Calculated properties

Within DFT-PBEsol, a (010)-oriented ordered Mg0.5Zn0.5Se surface (Pmc21, No. 26) (7.1 Å film) is found to have an EA of 3.7 eV.

a (100)-oriented Ba2Au2Sn surface (Immm, No. 71) (4.8 Å film) was studied in DFT (LDA) (remark: doubtful: the gap is so narrow that the bands may be crossed or inverted), where its calculated band gap Eg equals 0.1 eV.

Within r²SCAN+rVV10, a two-dimensional structure of Mn2SSe2 (R-3m, No. 166) (2 layers) is found to have a calculated band gap Eg of 0.0 eV.

C incorporated on the B sublattice (8-fold site) in Mn3AlB4 (Pmmm, No. 47) (1 in 16) was studied in DFT-PBEsol, where its a equals 2.801 Å, its b equals 2.894 Å, its c-axis lattice parameter equals 8.137 Å, its average of the 2 shortest interatomic distances from the doping site equals 1.656 Å and its change in average atomic volume equals -0.079 %.

Within DFT (LDA), neutral In on the Ga site in Sc2InGaN4 (R3m, No. 160) (32-atom cell, from the pure elements) (remark: doubtful: it includes the strain energy of another functional's geometry) is found to have a defect formation enthalpy ΔHf of 0.6 eV.

Ca2MgAsSb (Cmc21) was studied in DFT-PBEsol, where its cell volume per atom equals 27 Å³ per atom.

SrCaY4O8 (F-43m) was studied in DFT (LDA), where its cell volume per atom equals 16 Å³ per atom.

Within HISS, a (11-20)-oriented Hf4Sb2AsP surface (P-3m1, No. 164) (3.8 Å film) (remark: doubtful) is found to have a work function of 4.6 eV.

RhCo2Ni9 (P4/mmm, No. 123) was studied in DFT (r2SCAN), where its DOS within ~0.4 eV of EF equals 1.077 states/eV per atom, its spin polarization near the Fermi level equals -70.65 % and its highest spin magnetic moment among all atomic sites equals 2.051 Bohr magnetons.

Te incorporated on the B sublattice in AlB2-type VB2 (3.12% Te) was studied in DFT (r2SCAN), where its DOS within ~0.4 eV of EF equals 0.462 states/eV per atom.

Neutral W on the Se site (site 1 of 2) in NbW4S8Se2 (Cm, No. 8) (30-atom cell, from the pure elements) was studied in DFT (r2SCAN) (remark: doubtful: it includes the strain energy of another functional's geometry), where its defect formation enthalpy ΔHf equals 5.2 eV.

Within WC, a (110)-oriented PtGaGe surface (F-43m, No. 216) (10.5 Å film) is found to have a calculated band gap Eg of 0.0 eV.

Within DFT-PBEsol, the (101) surface of CaLaCo4Ge4 (P4/mmm) (11.1 Å film) is found to have a work function of 4.4 eV.

a (001)-oriented TiPdP surface (Pnma, No. 62) (3.6 Å film) was studied in HSE12s, where its DOS within ~0.2 eV of EF equals 0.488 states/eV per atom.

A neutral B vacancy in AlB2-type NbB2 (P6/mmm) (24-atom cell, Nb-rich) was studied in PET-MAD-S 1.6 (machine-learned potential), where its defect formation enthalpy ΔHf equals -0.7 eV.

Within hybrid DFT (HSE06), Sr2Mg6Sn3 (P-62m, No. 189) is found to have a calculated band gap Eg of 0.0 eV.